Calculations on vanadium at the Ga position in cubic GaAl$_3$P$_4$ (P$\bar{4}$3m, no. 215) (an ordered alloy) with hybrid DFT (HSE06) yield a d$_{NN}$(V–P) at q = -1 of 2.43 Å and a V off-site displacement, q = -1 of 0.10 Å.